Simulation summary

crystal  system  theory  remark  defect level (+2/0) above EV of a-ZrO2 [eV]
missing O atom near the interface of amorphous ZrO2 with amorphous Al2O3  2.0 Å deep in the a-Al2O3 layer measured from interface 2, bonded to 3 Al and 1 Zr  TASK  one site in one model; includes a wider rearrangement of the stack; not converged with the cell's size; a lower structure may be missing; the same calculation in HSE06 missed its lab check  3.73